According to evGW0@r2SCAN, PbHgSe2 (I-42d) (lattice parameters set to CdHgSe2 values) has a calculated smallest direct gap of 1.633 eV.
At the HSE06 level, PbHg3S3Te (R3m) shows a calculated smallest direct gap of 0.591 eV.
According to B3LYP, InSbF6 (C2/m) (under uniaxial strain of -1.5% in the [100] direction) has a calculated smallest direct gap of 5.246 eV.
At the r2SCAN+D3(BJ) level, C2N2O6Se2 (C2/c) shows a calculated smallest direct gap of 3.596 eV.
According to SCAN, W4Se5Te3 (Cm) (under uniaxial strain of +3.6% in the [010] direction) has a calculated smallest direct gap of 0.987 eV.
According to evGW@r2SCAN, AlTiTaO6 (P42nm) has a calculated smallest direct gap of 4.582 eV.
At the HSE06 level, foordite (SnNb2O6) (under uniaxial strain of -1.2% in the [100] direction) shows a calculated smallest direct gap of 2.621 eV.
According to HSE06, Pb4SSe2Te (C2/m) ((001) biaxial strain, ε = -1.5%) has a calculated smallest direct gap of 0.721 eV.
According to DD-PBE0, Al5GaN5As (P1) ((001) biaxial strain, ε = -2.4%) has a calculated smallest direct gap of 2.430 eV.
According to PBE0, GaAlS3 (Cmc21) has a calculated smallest direct gap of 4.438 eV.
According to TASK, CuNCO (P21/m) ((001) biaxial strain, ε = +1.5%) has a calculated smallest direct gap of 4.140 eV.
Measurements on unstrained Cu2GeSe3 (Imm2) find a band gap of 0.8 eV. According to PBEsol, Cu2GeSe3 (Cmc21) ((010) biaxial strain, ε = -1.5%) (remark: doubtful: the gap is so narrow that the bands may be crossed or inverted) has a calculated smallest direct gap of 0.100 eV.